- F-terminated amorphous HfO2 (6.7 F nm⁻²), bis(cyclopentadienyl)ruthenium adsorbed, A = 1.19 nm², P = 10 Pa: transition-state theory on rev-vdW-DF2//r2SCAN+rVV10 (remark: not checked against measurements; one patch of a glass that a learned potential made; the slab has a lower form) log10 of the equilibrium fractional coverage by the intact molecule at 250 °C, ignoring reactions -5.5
- bare (100) face of TiN, MoCl5 adsorbed on a full inhibitor layer of iodoethane (bound by EtI → C2H5* + I*; 1.7 per nm²), less one molecule per cell,, 1.78 nm² supercell: r2SCAN+rVV10 (remark: not checked against measurements; its electronic state is in doubt; the inhibitors move aside, over an unknown barrier) adsorption energy of the intact molecule, negative when bound -6.21 eV